Si impurity in the Σ5 (001) twist GB of fcc Al, areal solute density 1/0.80 nm⁻² / DFT (PBEsol) (remark: the same calculation in r2SCAN missed its lab check) / segregation energy from a substitutional site in bulk Al (negative if bound) (most stable site) -0.20 eV